Computed values

Ru3As7P5 in P1, no. 1 (+2% strain applied along the [010] axis) was studied in r²SCAN, where its unit-cell edge length a equals 4.894 Å, its lattice constant b equals 7.637 Å, its lattice parameter c equals 7.839 Å, its crystallographic density Dx equals 6.114 g/cm^3, its mean nearest-neighbor separation equals 2.315 Å and its shortest bond length from P to its first coordination sphere equals 2.288 Å.
Within GGA-PBEsol, Nb4PdIn in P2/m, no. 10 is found to have a unit-cell edge length a of 3.418 Å, a lattice constant b of 4.379 Å, a lattice parameter c of 7.179 Å, a crystallographic density Dx of 9.432 g/cm^3, a mean nearest-neighbor separation of 2.777 Å and an average distance d_avg from Nb to the 14 nearest atoms of 3.014 Å.
Zr4Fe2Ni2Bi3Sb in C2, no. 5 was studied in HSE, where its unit-cell edge length a equals 13.70 Å, its lattice constant b equals 6.149 Å, its lattice parameter c equals 6.147 Å, its crystallographic density Dx equals 9.612 g/cm^3, its mean nearest-neighbor separation equals 2.613 Å and its conventional unit cell angle β equals 116.4 °.
Within r²SCAN, Ni2AgAl3 in P2/m, no. 10 is found to have a unit-cell edge length a of 4.254 Å, a lattice constant b of 2.924 Å, a lattice parameter c of 6.674 Å, a crystallographic density Dx of 6.451 g/cm^3, a mean nearest-neighbor separation of 2.497 Å and an average distance d_avg from Ag to the 14 nearest atoms of 2.777 Å.
BaSr2Tl3S3Cl3 in Cm, no. 8 ((001)-plane biaxial strain: -1%) was studied in r²SCAN, where its unit-cell edge length a equals 7.471 Å, its lattice constant b equals 12.94 Å, its lattice parameter c equals 8.329 Å, its crystallographic density Dx equals 4.878 g/cm^3, its mean nearest-neighbor separation equals 2.979 Å and its shortest bond length from Sr to its first coordination sphere equals 2.936 Å.
As measured, ScRu (Pm-3m) has a = 3.203 Å (CsCl type) and a density of 7.4 g/cm³ (B2). CsCl-type ScRu was studied in GGA-PBEsol, where its unit-cell edge length a equals 3.167 Å, its crystallographic density Dx equals 7.634 g/cm^3, its mean nearest-neighbor separation equals 2.743 Å and its average distance d_avg from Ru to the 8 nearest atoms equals 2.743 Å.
ordered BeZnS0.5Te1.5 in P-4m2, no. 115 was studied in r²SCAN, where its unit-cell edge length a equals 4.027 Å, its lattice parameter c equals 11.45 Å, its crystallographic density Dx equals 5.039 g/cm^3 and its mean nearest-neighbor separation equals 2.438 Å.
Within HSE, ordered In0.8Al0.2P0.8As0.2 in Imm2, no. 44 ((010)-plane biaxial strain: +1.5%) is found to have a unit-cell edge length a of 4.194 Å, a lattice constant b of 4.104 Å, a lattice parameter c of 29.74 Å, a crystallographic density Dx of 4.444 g/cm^3, a mean nearest-neighbor separation of 2.531 Å and a shortest bond length from Al to its first coordination sphere of 2.449 Å.
Ba2LaTaO6 in R-3, no. 148 was studied in r²SCAN, where its unit-cell edge length a equals 6.156 Å, its lattice parameter c equals 14.80 Å, its crystallographic density Dx equals 7.079 g/cm^3, its mean nearest-neighbor separation equals 2.184 Å and its average distance d_avg from Ba to the 3 nearest atoms equals 2.717 Å.
Within r²SCAN, InGaAl2N4 in P-42m (+2.4% biaxial strain in the (110) plane) is found to have a unit-cell edge length a of 4.585 Å, a lattice parameter c of 4.667 Å, a crystallographic density Dx of 4.989 g/cm^3, a mean nearest-neighbor separation of 1.961 Å, a shortest bond length from Ga to its first coordination sphere of 1.992 Å and a longest Ga bond length in the first coordination shell of 2.009 Å.
Within HSE, ordered CdSe0.6Te0.4 in R3m, no. 160 is found to have a unit-cell edge length a of 4.463 Å, a lattice parameter c of 54.70 Å, a crystallographic density Dx of 5.566 g/cm^3, a mean nearest-neighbor separation of 2.694 Å, a shortest bond length from Se to its first coordination sphere of 2.655 Å and a longest Se bond length in the first coordination shell of 2.701 Å.
Experimentally, unstrained TiAs (B_i, P63/mmc) has a = 3.64, c = 12.05 Å. titanium arsenide (TiAs) in P6_3/mmc, no. 194 (+4.5% strain applied along the [11-20] axis) was studied in r²SCAN, where its unit-cell edge length a equals 3.657 Å, its lattice parameter c equals 11.86 Å, its crystallographic density Dx equals 5.785 g/cm^3, its mean nearest-neighbor separation equals 2.555 Å, its shortest bond length from Ti to its first coordination sphere equals 2.530 Å and its longest Ti bond length in the first coordination shell equals 2.669 Å.
Within HSE, Pb3SnO6 in R-3 (at 1.5 GPa) is found to have a unit-cell edge length a of 5.884 Å, a lattice parameter c of 14.12 Å, a crystallographic density Dx of 9.840 g/cm^3, a mean nearest-neighbor separation of 2.167 Å, a shortest bond length from Pb to its first coordination sphere of 2.158 Å and a longest Pb bond length in the first coordination shell of 2.635 Å.
ordered Sn0.125Si0.875 in Amm2, no. 38 (+1.5% strain applied along the [001] axis) was studied in r²SCAN, where its unit-cell edge length a equals 3.927 Å, its lattice constant b equals 7.864 Å, its lattice parameter c equals 11.34 Å, its crystallographic density Dx equals 2.990 g/cm^3, its mean nearest-neighbor separation equals 2.386 Å and its shortest bond length from Si to its first coordination sphere equals 2.338 Å.
Within r²SCAN+D3(BJ), YSbS4 in P2/m is found to have a unit-cell edge length a of 5.838 Å, a lattice constant b of 3.765 Å, a lattice parameter c of 6.652 Å, a crystallographic density Dx of 3.849 g/cm^3, a mean nearest-neighbor separation of 2.562 Å and an average distance d_avg from Y to the 6 nearest atoms of 2.729 Å.
Within r²SCAN, NiCuTe in F-43m, no. 216 (under 5 GPa pressure) is found to have a unit-cell edge length a of 5.749 Å, a crystallographic density Dx of 8.735 g/cm^3, a mean nearest-neighbor separation of 2.489 Å, a shortest bond length from Te to its first coordination sphere of 2.489 Å, a longest Te bond length in the first coordination shell of 2.489 Å and a volume change of -3.900 %.